DFT results

Compound  Space group  System  Functional  Result
Ga3Ag3Mg  -  (10-11)-cut slab, roughly 13 angstroms thick, using the ordered phase's crystallographic axes, outermost silver atoms replaced by lithium  DFT (PBEsol)  ⟨d_NN⟩ 2.657 Å; out-of-plane distance between the outermost atoms 10.09 Å; first-neighbor distance from a substitutional site to the film's host atoms 2.616 Å
tetragonal CoTe  P4/nmm  two-dimensional (2D) nanosheet, 1 layer thick  r2SCAN+rVV10  ⟨d_NN⟩ 2.457 Å; out-of-plane distance between the outermost atoms 3.240 Å; a-axis lattice constant 3.694 Å
BaSO4  Pnma  (100) surface, 8.8 Å film  HSE06 hybrid DFT  ⟨d_NN⟩ 1.673 Å; distance between the top and bottom atomic planes of the slab 8.248 Å; smallest interatomic separation 1.454 Å
tetragonal MoTa2Si2  P4/mbm  (100) surface, t_film = 6.5 Å  r2SCAN meta-GGA  ⟨d_NN⟩ 2.512 Å; distance between the top and bottom atomic planes of the slab 5.222 Å; smallest interatomic separation 2.455 Å
SrCaRhGa  R3m  (11-20) surface, 4.3 Å film  r2SCAN meta-GGA  ⟨d_NN⟩ 2.625 Å; distance between the top and bottom atomic planes of the slab 3.025 Å; smallest interatomic separation 2.388 Å
Ga4N3P  -  (11-20)-cut slab, roughly 8 angstroms thick, using the ordered phase's crystallographic axes, outermost phosphorus atoms replaced by arsenic  DFT (PBEsol)  ⟨d_NN⟩ 1.966 Å; out-of-plane distance between the outermost atoms 8.414 Å; first-neighbor distance from a substitutional site to the film's host atoms 2.357 Å
tetragonal GaNbHf2  P4/mmm  (110) surface, t_film = 12.1 Å  r2SCAN meta-GGA  ⟨d_NN⟩ 2.874 Å; distance between the top and bottom atomic planes of the slab 10.03 Å; smallest interatomic separation 2.833 Å
monoclinic NiHf2P  P21/m  (010) surface, t_film = 5.3 Å  DFT (PBEsol)  ⟨d_NN⟩ 2.424 Å; distance between the top and bottom atomic planes of the slab 3.731 Å; smallest interatomic separation 2.285 Å